{"formula": "Y4Rh4Pb3Si", "sg": "I4mm, tetragonal", "xc": "PBEsol", "polycrystalline longitudinal sound velocity [km/s]": 3.840, "transverse acoustic velocity v_T in polycrystalline form [km/s]": 1.971, "elastic Debye temperature θ_D [K]": 236.4}
{"formula": "TiNiGa", "sg": "P-62m, hexagonal", "case": "-0.5% biaxial strain in the (10-10) plane", "xc": "r²SCAN", "lowest Γ-point phonon frequency excluding acoustic modes (imaginary reported as negative) [1/cm]": 130.2}
{"formula": "PdCd", "sg": "P4/mmm, tetragonal", "xc": "r²SCAN", "(ρλ)_ab [10⁻¹⁶ Ω m²]": 14.58, "ρλ along the c-axis [10⁻¹⁶ Ω m²]": 8.422}
{"formula": "MgV2O6", "sg": "C2/m", "case": "-0.8% biaxial strain in the (001) plane", "xc": "HSE06", "remark": "doubtful: this method may have relaxed the cell to another structure than the given one", "calculated minimum direct energy gap [eV]": 4.384}